Calculated properties

compound & space group & method & maximum local spin moment [μ_B] \\
\hline
monoclinic CdFe4Li3O8 & C2/m & PBE+U & 4.280 \\